DFT results

orthorhombic CoHf₂In₂Zr₄ (No. 38) | DFT (PBEsol) | near-Fermi-level density of states (DOS, window half-width ≈ 0.4 eV) 1.062 states/eV per atom | excess enthalpy over a mechanical mixture of P6̄2m Zr₆CoIn₂ and P6̄2m Hf₆CoIn₂ 17.33 meV/atom
monoclinic S₆SnV₂ (No. 12) | rev-vdW-DF2 | near-Fermi-level density of states (DOS, window half-width ≈ 0.4 eV) 0.532 states/eV per atom | spin polarization near E_F 6.18 % | largest single-site spin moment (m_max) 0.421 μB
monoclinic CoCr₇Mo₂Sc₂ (No. 6), far configuration | DFT (PBEsol) | near-Fermi-level density of states (DOS, window half-width ≈ 0.4 eV) 1.058 states/eV per atom | pair interaction energy E_int (negative values indicate attraction) -0.133 eV
monoclinic N₅O₂Zr₅ (No. 12), neutral vacant zirconium site (Va_{Zr}) (next to 5 N and 2 O), 36 atoms/cell | optPBE-vdW | near-Fermi-level density of states (DOS, window half-width ≈ 0.4 eV) 0.166 states/eV per atom
TaNb2W2Si10 (Fmmm) | r2SCAN meta-GGA | near-Fermi-level density of states (DOS, window half-width ≈ 0.4 eV) 0.222 states/eV per atom
IrB3 (P63/mmc) | mTASK | near-Fermi-level density of states (DOS, window half-width ≈ 0.4 eV) 0.347 states/eV per atom
monoclinic Al₆Cu₆Ti (No. 12) | mBEEF | near-Fermi-level density of states (DOS, window half-width ≈ 0.4 eV) 0.310 states/eV per atom
MoSi2C3 (P63mc), N substituting for C (next to 3 Mo and 1 Si), 1 in 24 | OFR2 | near-Fermi-level density of states (DOS, window half-width ≈ 0.4 eV) 0.330 states/eV per atom
Ni3In (P63/mmc), Au substituting for In, 1 in 6 | DFT (PBEsol) | near-Fermi-level density of states (DOS, window half-width ≈ 0.4 eV) 1.247 states/eV per atom | spin polarization near E_F -25.65 % | net spin magnetization integrated over the cell 4.114 μB | largest single-site spin moment (m_max) 0.264 μB
monoclinic Ru₃Sc₂Si₃Ti (No. 8), substitutional antimony impurity at the silicon site (Sb_{Si}) (next to 3 Ru, 4 Sc and 2 Ti), 1 in every 9 substituted | HISS+SOC | near-Fermi-level density of states (DOS, window half-width ≈ 0.4 eV) 0.246 states/eV per atom
tetragonal AsHf₂Ni₉ (No. 123), substitutional niobium impurity at the hafnium site (Nb_{Hf}), 1 in every 8 substituted | r2SCAN meta-GGA | near-Fermi-level density of states (DOS, window half-width ≈ 0.4 eV) 0.448 states/eV per atom
triclinic Ir₂Pt₂Rh₃ (No. 2) | HSE06 hybrid DFT | near-Fermi-level density of states (DOS, window half-width ≈ 0.4 eV) 0.931 states/eV per atom
hexagonal N₃NbTa₂ (No. 194), neutral vacant niobium site (Va_{Nb}), 48 atoms/cell | DFT (PBEsol) | near-Fermi-level density of states (DOS, window half-width ≈ 0.4 eV) 0.302 states/eV per atom
cubic Au₃In₄ (No. 220) | r2SCAN+SOC (remark: doubtful) | near-Fermi-level density of states (DOS, window half-width ≈ 0.4 eV) 0.287 states/eV per atom
hexagonal Co₂GaHf (No. 194) | HSE06 hybrid DFT | near-Fermi-level density of states (DOS, window half-width ≈ 0.4 eV) 0.568 states/eV per atom | G_VRH 66.19 GPa | aggregate Young's modulus Y (VRH) 176.9 GPa | C11 259.7 GPa | C12 150.6 GPa | C13 130.5 GPa
monoclinic CoNi₃Pt₄Si₈ (No. 6), substitutional iron impurity at the platinum site (Fe_{Pt}) (site 1 of 4), 1 in every 8 substituted | DFT (PBEsol) | near-Fermi-level density of states (DOS, window half-width ≈ 0.4 eV) 0.275 states/eV per atom
trigonal Co₂FeHf₃ (No. 164), neutral antisite iron on the hafnium sublattice (Fe_{Hf}) (next to 7 Co and 1 Fe), 36 atoms/cell | r2SCAN+rVV10 | near-Fermi-level density of states (DOS, window half-width ≈ 0.4 eV) 0.438 states/eV per atom | spin polarization near E_F 43.80 % | net spin magnetization integrated over the cell 16.64 μB | largest single-site spin moment (m_max) 3.303 μB
monoclinic Si₂Zr (No. 15) | r2SCAN meta-GGA | near-Fermi-level density of states (DOS, window half-width ≈ 0.4 eV) 0.245 states/eV per atom
hexagonal BCo₄La (No. 191), substitutional nickel impurity at the cobalt site (Ni_{Co}) (6-fold site), 4.17% Ni-doped | HSE06 hybrid DFT (remark: doubtful: the cells may be in different spin or electronic states, so their differences needn't come from the stated change) | near-Fermi-level density of states (DOS, window half-width ≈ 0.4 eV) 0.373 states/eV per atom | spin polarization near E_F -19.52 % | net spin magnetization integrated over the cell 33.33 μB | largest single-site spin moment (m_max) 2.232 μB
tetragonal CuNiPdSn (No. 119), substitutional gallium impurity at the tin site (Ga_{Sn}), 1 in every 8 substituted | r2SCAN+rVV10 | near-Fermi-level density of states (DOS, window half-width ≈ 0.4 eV) 0.396 states/eV per atom
trigonal Al₃CoSi₂Y₃ (No. 157) | HSE06 hybrid DFT | near-Fermi-level density of states (DOS, window half-width ≈ 0.4 eV) 0.206 states/eV per atom
orthorhombic Cr₄Ge₅Hf₂ (No. 72), neutral vacant hafnium site (Va_{Hf}), 44 atoms/cell | DFT (PBEsol) (remark: doubtful) | near-Fermi-level density of states (DOS, window half-width ≈ 0.4 eV) 0.753 states/eV per atom | spin polarization near E_F -0.15 % | net spin magnetization integrated over the cell 3.017 μB | largest single-site spin moment (m_max) 1.020 μB
rhombohedral Al₂IrLa (No. 160), substitutional nickel impurity at the iridium site (Ni_{Ir}), 1 in every 16 substituted | rev-vdW-DF2 | near-Fermi-level density of states (DOS, window half-width ≈ 0.4 eV) 0.692 states/eV per atom
LaPd4Ag2 (I4/mmm), neutral Ag-on-Pd antisite, 28-atom cell | DFT (PBEsol) | near-Fermi-level density of states (DOS, window half-width ≈ 0.4 eV) 0.390 states/eV per atom
orthorhombic Ir₃NiSi₂ (No. 26), substitutional gallium impurity at the silicon site (Ga_{Si}) (next to 9 Ir and 1 Ni), 1 in every 8 substituted | DFT (PBEsol) | near-Fermi-level density of states (DOS, window half-width ≈ 0.4 eV) 0.588 states/eV per atom
orthorhombic Rh₅W₃ (No. 38), neutral antisite rhodium on the tungsten sublattice (Rh_{W}) (site 3 of 3), 32 atoms/cell | r2SCAN+SOC | near-Fermi-level density of states (DOS, window half-width ≈ 0.4 eV) 0.742 states/eV per atom
NiAs-type AlAs (P63/mmc), Br substituting for As, 1 in 24 | OFR2 | near-Fermi-level density of states (DOS, window half-width ≈ 0.4 eV) 0.161 states/eV per atom
tetragonal Cu₆PdPt (No. 123), neutral antisite palladium on the platinum sublattice (Pd_{Pt}), 32 atoms/cell | r2SCAN meta-GGA | near-Fermi-level density of states (DOS, window half-width ≈ 0.4 eV) 0.374 states/eV per atom
monoclinic Ge₂NiPd (No. 11), substitutional gallium impurity at the germanium site (Ga_{Ge}) (8-fold site), 25% Ga-doped | HISS | near-Fermi-level density of states (DOS, window half-width ≈ 0.4 eV) 0.199 states/eV per atom
Sr2Ru2As2N (C2/m) | DFT (PBEsol) | near-Fermi-level density of states (DOS, window half-width ≈ 0.4 eV) 0.489 states/eV per atom
tetragonal Ca₂Cu₃Ge₄Zn (No. 115), neutral antisite copper on the germanium sublattice (Cu_{Ge}) (site 2 of 3), 30 atoms/cell | HSE06 hybrid DFT | near-Fermi-level density of states (DOS, window half-width ≈ 0.4 eV) 0.270 states/eV per atom
purple plague (Al₂Au) (No. 225) | sX-LDA | near-Fermi-level density of states (DOS, window half-width ≈ 0.4 eV) 0.263 states/eV per atom